- BiBO3 (R3): HSE06 calculated smallest direct band-gap energy E_g,dir 5.20 eV, ρ 6.48 g/cm³, decomposition energy ΔE_d (compound minus competing phases) 41 meV per atom
- trigonal Li2TeCl6 (P-31m, #162): r2SCAN+rVV10 V/N 23 Å3/atom
- cubic Cu2BeAl (Fm-3m, #225): r2SCAN lowest principal plasma energy 8.35 eV, solar absorptance α_s (flat surface) 31 %, −ε′/ε″ (800 nm) 5.84, R(800 nm) 92 %, visible light transmittance of a film 10 nm thick 34 %
- monoclinic PdSnF8 (C2, #5), temperature: 300: Boltzmann equation in PET-MAD, on a structure that the potential relaxed and DFT didn't mean phonon thermal conductivity κ_ph at 300 K from the Peierls-Boltzmann equation with a learned interatomic potential 2.46 W/(m·K), phonon thermal conductivity in the direction of highest conductivity at 300 K from Boltzmann transport calculations with an ML potential 3.14 W/(m·K), lattice contribution to the thermal conductivity at 300 K, minimized over direction (Boltzmann equation, ML interatomic potential) 1.54 W/(m·K), κ_L anisotropy (max/min) at 300 K from the phonon BTE with an ML potential 2.04, directionally averaged lattice thermal conductivity κ_L of the isotopically pure crystal at 300 K from the phonon BTE with an ML potential 2.46 W/(m·K), MLIP-BTE average phonon linewidth normalized by frequency at 300 K 3.3 %
- hexagonal Cu3Se2S (P-6m2, #187): r2SCAN ρ 5.65 g/cm³, decomposition energy ΔE_d (compound minus competing phases) -14 meV per atom, energy of cohesion 3.52 eV atom⁻¹, density of states at the Fermi energy 0.30 per eV per atom
- FeB-type ThSi: r2SCAN magnetic moment per atom 0.0 Bohr magnetons per atom
- NaPa3O8 (I4/mmm): r2SCAN+rVV10 (remark: without LO-TO splitting) maximum zone-center phonon frequency (no LO-TO splitting) 675 cm-1
- zincblende AlSb: r2SCAN incompressibility 56 GPa; vs expt.: bulk modulus 59 GPa (polycrystal, 298 K)
- orthorhombic ScSn5 (Cmcm, #63): PBEsol V/N 25 Å3/atom
- tetragonal Li2ScAl (I4/mmm, #139): r2SCAN magnetic moment per atom 0.1 Bohr magnetons per atom
- triclinic Cs4Br3F2 (P-1, #2): rev-vdW-DF2 V/N 34 Å3/atom
- trigonal BaN2 (P3121, #152): r2SCAN largest site-resolved magnetic moment 0.21 μ_B, magnetization 0.00 T, magnitude of the spin polarization at the Fermi level 0.0 %, energy advantage of parallel spin alignment over the best alternative arrangement -33 meV per magnetic atom
- Li3PO2S2 (P21/c), gap: G0W0: the Bethe-Salpeter equation (on r2SCAN's bands) Bethe-Salpeter binding energy E_b of the first singlet exciton 1.160 eV, first bright exciton energy above S_1 40 meV, energy of the first non-dark singlet exciton relative to the lowest singlet 25 meV, total oscillator strength of the first bright excitonic transition 0.16 per nm³, oscillator strength f of the lowest-energy bright exciton, maximized over light polarization 0.5 per nm³, exciton singlet–triplet splitting 533.4 meV
- rhombohedral Ca4I3Cl5 (R3, #146): r2SCAN V/N 30 Å3/atom
- YPd2Ga (Pnma): r2SCAN, from the Fermi surface mean intraband plasma frequency 3.51 eV
- Ga2SiHSe2 (P-3m1): r2SCAN+rVV10 ρ 4.11 g/cm³, decomposition energy ΔE_d (compound minus competing phases) 21 meV per atom, energy of cohesion 3.53 eV atom⁻¹